rhombohedral barium titanate, Si_i defect, μi = μi(pure element) for every species by rev-vdW-DF2 with HSE06 band edges (remark: a lower state may be missing; not checked against measurements) -> formation energy for EF in the middle of the band gap 0.13 eV, favoured charge state with the Fermi energy at the middle of the band gap 4 e
InAlP2 (indium aluminum phosphide) in P-4m2, no. 115, Bi_In defect, μi = μi(pure element) for every species by rev-vdW-DF2 with HSE06 band edges (remark: not checked against measurements) -> formation energy for EF in the middle of the band gap 1.87 eV, favoured charge state with the Fermi energy at the middle of the band gap 0.00 e